DFT results

Formula	Symmetry	Case	Method	Mean outward shift of the defect site's first shell of neighbours [Å]	Largest shift of a host atom [Å]
Ti3SiO8	Pm	neutral Ti vacancy (site 1 of 3), 24-atom cell	DFT-PBEsol	0.204	1.244
Al6As5Sb	Pm	neutral Sb-on-As antisite (site 5 of 5), 24-atom cell	DFT-r2SCAN	0.124	0.141
monoclinic IrPd3Ni4Si8	Cm, No. 8	neutral point defect V_Ni (site 2 of 3), 32-atom simulation cell	DFT-r2SCAN	-0.041	0.212
monoclinic Ge2Si	P21, No. 4	neutral point defect V_Si (site 1 of 2), 24-atom simulation cell	DFT-r2SCAN	-0.018	0.748